hausmannite (Mn3O4) by PBEsol+U, on the crystal relaxed again in that, with a U of 3.9 eV on Mn (remark: the highest polar mode's) -> frequency of the q = 0 transverse optical mode 591 1/cm
zinc-blende BP in F-43m by SCAN -> frequency of the q = 0 transverse optical mode 823 1/cm; vs measured: zone-centre TO phonon 24.6 THz, or 821 cm⁻¹
Si by MS2 -> frequency of the q = 0 transverse optical mode 536 1/cm, longitudinal optical phonon frequency at the Γ point 536 1/cm; vs measured: zone-centre TO phonon 518 cm⁻¹ (300 K), zone-centre LO phonon 15.7 THz (cubic)
B1 SrO by DFT (PBEsol) -> frequency of the q = 0 transverse optical mode 203 1/cm; vs measured: zone-centre TO phonon 227 cm⁻¹
B2 TlBr by LAK -> frequency of the q = 0 transverse optical mode 33.0 1/cm; vs measured: zone-centre TO phonon 43 cm⁻¹ (infrared reflectivity oscillator fit)